We ran harmonic transition-state theory on RPBE//rev-vdW-DF2 on the surface reaction BHOH_ads → BOH_ads + H_ads on single-crystal Ru(0001) (remark: a bond is so stretched that an adsorbate may be little more than its pieces) and found that its log10 of the forward rate coefficient in s⁻¹ at 200 °C is 13.0, its log10 of the forward rate coefficient in s⁻¹ at 300 °C is 13.1 and its log10 of the forward rate coefficient in s⁻¹ at 400 °C is 13.1.
When a neutral Ge atom on Al's site in clean AlN(11-20) (1.07 nm² cell) is calculated with r²SCAN+rVV10 (remark: its k-points omit Γ, so the gap may be too wide; the reference has a trapped carrier, so it depends on that one's depth), the highest occupied level of the slab (with Ge in the fifth atomic layer, relative to vacuum) is -3.26 eV and the lowest unoccupied level of the slab (with Ge in the fifth atomic layer, relative to vacuum) is -2.53 eV.
We ran PBEsol on HSE06 geometries on N on O's site next to a vacancy of La in hexagonal La2O3 (P-3m1) (charge +1, spin 1/2, on the O site with 4 La at a mean 2.39 Å, about C1 symmetry, nucleus: La with 7 O at 2.35 to 2.61 Å and 1 N at 2.96 Å, 2.96 Å from the atom with the most spin) (remark: the isotropic part lacks core polarization) and found that its ¹³⁹La Fermi contact hyperfine coupling is 32.3 MHz and its anisotropic ¹³⁹La hyperfine coupling constant b (A∥ = a + 2b) is 2.09 MHz.
We ran r²SCAN+rVV10 on fluorinated α-Al2O3(0001), with 15.3 bridging F per nm², after adsorbing 1.5 HF per nm² (1.37 nm² cell) (remark: a rebuilt layer, which a real surface needn't reach; from a provisional projection) and found that its mean ICOHP of the intact back bonds to F, O before the modification (lifted surface Al bonded to 1 F of the added atoms) is -5.36 eV and its mean ICOHP of the intact back bonds to F, O after the modification (lifted surface Al bonded to 1 F of the added atoms) is -5.24 eV.
When an O atom (bonded to 3 In at 2.07 to 2.14 Å) in low-density amorphous structure of InGaZnO4 at 4.75 grams per cubic centimetre (defect-free, quenched sample 2) is calculated with r²SCAN with semicore states (remark: such values missed their lab check; a learned potential made the glass; the sign means little, as η is near 1), the ¹⁷O QCC (C_Q) is -3.72 MHz.
When one impact of a neutral 35 eV Ar atom on rearranged form of amorphous Si3N4 with NH2 and NH (incident along the normal, aimed at a point 0.1 Å from the middle of the widest gap between the top atoms, on a line that passes 1.87 Å from H 2.1 Å below the top and 0.54 Å from N 3.1 Å below the top, slab at 0 K, depths below the host's highest atom, negative above it) is calculated with r²SCAN molecular dynamics (remark: the total energy wasn't well conserved; one trajectory, not a mean; a learned potential made the glass), the change in potential energy ΔU at t = 42.4 fs is 15.79 eV, the change in potential energy ΔU at t = 96.5 fs is 19.41 eV, the change in potential energy ΔU at t = 208.5 fs is 13.80 eV, the change in potential energy ΔU at t = 254.4 fs is 11.10 eV and the change in potential energy ΔU at t = 313.1 fs is 9.46 eV.
When a Ti(Cd) center in zinc-blende CdS (F-43m) is calculated with DFT-HSE06 (remark: this method missed its lab check on levels), the free-to-bound emission linewidth at room temperature (electron capture in charge state +2) is 0.43 eV.
When the reaction AlEt3 → C6H14Al* + H* (by C-H scission; AlEt3 = triethylaluminium) on bare (110) face of molybdenum (1.12 nm² cell) is calculated with r²SCAN+rVV10, the dTS(C–H) of the bond cleaved in the reaction is 1.66 Å and the minimum possible magnitude of the transition state's imaginary frequency is 783 cm⁻¹.
When Y-substituted rutile TiO2 (8-f.u. supercell, 2 Y_Ti, 1 oxygen vacancy) (lowest arrangement found, (110) film at +2% biaxial strain, space group Imm2) is calculated with r²SCAN+rVV10 (remark: not checked against measurements; for one orientation of the dopants), the theoretical E_gap is 2.8 eV.
When a Ga atom (bonded to 4 O at 1.82 to 1.88 Å) in In-Ga-Zn oxide (amorphous, 3:1:2 metal atomic ratio) (defect-free, quenched sample 7) is calculated with DFT-r2SCAN (remark: such values missed their lab check; a learned potential made the glass; the sign means little, as η is near 1), the ⁷¹Ga quadrupolar coupling constant C_Q is -12.6 MHz and the asymmetry parameter η of the electric field gradient tensor is 0.92.
We ran DFT-r2SCAN on a Ga atom (with a share of the trapped electrons; neighbours O at 1.87, 1.89 and 1.97 Å; nearest metal Ga at 2.38 Å; 3.97 Å from the defect) at interstitial H (charge -1; as a hydroxyl; nearest metals Ga at 2.4 Å, Ga at 2.4 Å, Ga at 2.5 Å, Ga at 2.5 Å and Ga at 2.6 Å) in amorphous GaZnO_x (Ga/Zn = 2/1) (remark: not checked against measurements; a learned potential made the glass; metals trap two of the electrons, and in HSE06 such forms are almost never as stable as charge +1; without the cell's charged background, about 0.2 eV higher per unit of positive charge; with the core hole its sign may differ) and found that its Ga 1s BE shift (initial state only) vs. mean Ga BE of the defect-free film is 0.01 eV and its Ga 1s binding energy shift in the initial-state approximation, relative to the same atom without the defect is -0.06 eV.
We ran DFT-r2SCAN on the (As(N)–O(N)) defect complex in alpha-GaN (charge +1) (remark: such values missed their lab check, which had only other elements) and found that its Ga 2p XPS binding energy shift from the pristine host (initial-state approximation, one atom 1.4 Å away from the defect center) is 0.93 eV, its Ga 2p XPS binding energy shift from the pristine host (initial-state approximation, one atom 2.4 Å away from the defect center) is 0.51 eV, its initial-state contribution to the Ga 2p XPS binding-energy shift from the pristine crystal, averaged over 2 atoms 2.5 Å from the defect centre is 0.85 eV, its gallium 2p initial-state chemical shift in binding energy, referenced to the perfect lattice and averaged over the 2 atoms in the lower-valued of 2 distinct sets lying 3.4 Å from the centre of the defect is 0.41 eV and its Ga 2p BE(defective) − BE(pristine), initial state only, single atom, higher-valued of 2 kinds of site at 3.4 Å from the defect centre is 0.76 eV.
We ran RPA+rSE@PBEsol//r²SCAN+rVV10 on AlMe3 adsorbed on hydroxylated wurtzite ZnO(10-10), with 3.0 terminal OH, 3.0 bridging OH and 3.0 H2O per nm² (coverage 0.75 per nm², intact) (remark: not checked against measurements; counts from the monomer, though the vapour can be largely dimers; a bond of the surface opens) and found that its adsorption energy E_ads (negative = exothermic) is -1.50 eV.
We ran ωB97M-V//ωB97X-D3(BJ) on the gas-phase dissociative ionization e⁻ + Ti(NEtMe) → Ti + NEtMe⁺ (rearranged) + 2 e⁻ (remark: not checked against measurements; a ground state's spin is unsure) and found that its Eth (thermochemical, 0 K) is 7.85 eV.
When the gas-phase dissociative electron attachment e⁻ + Sn(NHMe)(NEtMe) → Sn(NHMe)⁻ + NEtMe is calculated with PBE0-D3(BJ)//ωB97X-D3(BJ) (remark: not checked against measurements), the Eth (thermochemical, 0 K) is 1.88 eV.
When B–N bond cleavage in adsorbed BN, leaving B* and N*, on RuAl(100) with Al termination is calculated with rev-vdW-DF2, the transition-state B–N bond length for the bond being broken is 2.31 Å, the magnitude of the imaginary frequency at the transition state in the rigid-slab approximation is 245 cm⁻¹, the net charge on the adsorbate at the saddle point (Bader partitioning) is -3.05 e and the ΔZPE‡ (forward) is -0.04 eV.
We ran RPBE//rev-vdW-DF2 on AlH(CH3)2F(ads) → AlH(CH3)2(ads) + F(ads) on Al-terminated γ-TiAl(110) (remark: this method puts whole depositions too far uphill) and found that its reaction energy for separately adsorbed reactants and products is 0.62 eV.
We ran PBEsol on r²SCAN geometries on an extra Ta atom in amorphous TaN (relaxed from the largest voids, mean over sites) (remark: the same calculation in r2SCAN missed its lab check; a learned potential made the glass; other atoms move most in some hops; single hops understate the barrier to diffusion) and found that its lowest hopping barrier (single jump) is 1.97 eV and its E_sol at the saddle point of the easiest hop, referenced to bulk Ta is 1.86 eV.
We ran transition-state theory on rev-vdW-DF2//r²SCAN+rVV10 on bis(cyclopentadienyl)dimethylhafnium adsorbed on a-HfO2 with an OH site density of 6.7 sites/nm² (1.19 nm² cell, gas at 10 Pa) (remark: not checked against measurements; one patch of a glass that a learned potential made) and found that its log10 of the equilibrium fractional coverage of the molecular (non-dissociated) precursor state at 250 °C, ignoring its reactions is -5.0.
When cyclo[CCHCHCHCH] adsorbed on Al/Ir-terminated IrAl(110) is calculated with optB88-vdW//rev-vdW-DF2 (remark: the same calculation in rev-vdW-DF2 missed its lab check), the formation energy (reference species: CH4(g), H2(g)) is 5.77 eV.
We ran DFT-r2SCAN on ordered S-for-N substitution (1 per 8 N sites) in AlN (P63mc) (wurtzite structure, neutral Al8N7S cell of symmetry P3m1, in shear on (10-10) along [-12-10], other stresses relaxed) (remark: run without spin, though a magnetic state lies lower at the highest stress) and found that its change in volume when sheared to 21% strain is -1.4 %, its change in volume when sheared to 22.8% strain is -1.8 %, its change in volume when sheared to 24.5% strain is -2.2 % and its change in volume when sheared to 28% strain is -3.4 %.
When gaseous PHF2 (name: difluorophosphine) is calculated with ωB97M-V//ωB97X-D3(BJ) (remark: not checked against measurements; the ion is at best metastable), the AEA is -0.01 eV and the VDE (anion) is 2.52 eV.
We ran PBEsol ΔSCF on HSE06 geometries on the mean line of the regular O atoms inside the amorphous SiO2 in a stack of monoclinic HfO2(001) on amorphous SiO2 (remark: one small model of the interface; includes this model's interface dipole) and found that its core-level O 1s binding energy (from the valence band maximum of monoclinic HfO2, calibrated to one measured line) is 530.33 eV.
When Al-substituted rutile TiO2 (16-f.u. supercell, 2 Al_Ti, 1 oxygen vacancy) (lowest arrangement found, (101) film strained 50% of the way to the lattice of IrO2, space group P1, the ideal rutile cell's axes, single domain at 0 K and fixed strain) is calculated with DFT-PBEsol (remark: the same calculation in r2SCAN+rVV10 missed its lab check; the rutile cell can't hold a distortion that may lower it; functionals give different space groups; for one orientation of the dopants; seems to include a switch that may be irreversible; the cell is polar, so this may be a frozen ferroelectric's response; undoped rutile TiO2 comes out much too soft), the cross-plane relative permittivity εr from the D–E chord between ±1 MV/cm is 232, the field-induced polarization perpendicular to the film at 1 MV/cm, for the stiffer field polarity is 11.60 μC/cm² and the energy-storage density W at 1 MV/cm normal to the film in the stiffer sense is 4.78 J/cm³.